FrRbK₂OI₂ [I4mm, #107] by r²SCAN (remark: doubtful: two programs disagree under PBEsol) => d_avg (Fr site to first-shell neighbours) 2.844 angstrom